Computed values

compound & space group & case & theory & result \\
\hline
Hf$_3$P$_4$ & I$\bar{4}$3d & - & HSE06 & calculated band gap E$_g$ 0.00 eV \\
ZnHgSn2P3Sb & P1 & - & r2SCAN & enthalpy of formation -0.09 eV/atom \\
Cu$_3$S$_2$ & R32 & - & TM & cell volume per atom 14.5 Å^3/atom \\
CMoNTa & R3m & - & PET-OMAD-S (machine-learned potential) & enthalpy of formation -0.59 eV/atom \\
Co$_2$IrSi$_3$ & P4/mmm & - & MACE-MPA-0 (machine-learned potential) & cell volume per atom 11.4 Å^3/atom \\
ordered BeZnS$_{1.5}$Te$_{0.5}$ & Amm2 & under 4 GPa & r2SCAN & static dielectric constant ε$_0$ 8.5 \\
PtV & P4/mmm & - & HSE12s & electronic density of states near the Fermi level (within about 0.2 eV) 0.437 states/eV per atom; mean Fermi speed 6.853 10⁵ m/s \\
Cu$_2$SnZr & Fm$\bar{3}$m & - & HSE06 & cell volume per atom 16.5 Å^3/atom \\